When NiLiSb (#194) (wavelength: 633, thickness: 10) is calculated with PBEsol, from the optical spectrum, the intraband plasma energy ħω_p is 4.95 eV.
We ran PBEsol, from the optical spectrum on Pt2TiMg (#225) (wavelength: 633, thickness: 10) and found that its intraband plasma energy ħω_p is 5.35 eV.
We ran r²SCAN+rVV10, from the optical spectrum on KTa2S4 (P2/m) and found that its intraband plasma energy ħω_p is 3.65 eV.
We ran r²SCAN, from the optical spectrum on Al2PdBa (#63) and found that its intraband plasma energy ħω_p is 3.88 eV.
When BiCu (#51) is calculated with r²SCAN, from the optical spectrum, the intraband plasma energy ħω_p is 5.04 eV.
We ran r²SCAN+rVV10, from the optical spectrum on Y4CI5 (#12) (wavelength: 633, thickness: 10) and found that its intraband plasma energy ħω_p is 1.66 eV.
When Zr2B (#166) is calculated with r²SCAN, from the optical spectrum, the intraband plasma energy ħω_p is 3.67 eV.
We ran r²SCAN, from the optical spectrum on Ca2Pd (Pnma) (wavelength: 300, thickness: 10) and found that its intraband plasma energy ħω_p is 2.95 eV.
We ran r²SCAN, from the optical spectrum on Ir5Lu6Li25 (#123) and found that its intraband plasma energy ħω_p is 4.49 eV.
We ran r²SCAN, from the optical spectrum on ScCa2O3 (#12) and found that its intraband plasma energy ħω_p is 4.25 eV.
When CaIrGa (Pnma) (wavelength: 633, thickness: 10) is calculated with PBE, from the optical spectrum, the intraband plasma energy ħω_p is 3.99 eV.
When Zr2S (P63/mmc) is calculated with r²SCAN+rVV10, from the optical spectrum, the intraband plasma energy ħω_p is 3.30 eV.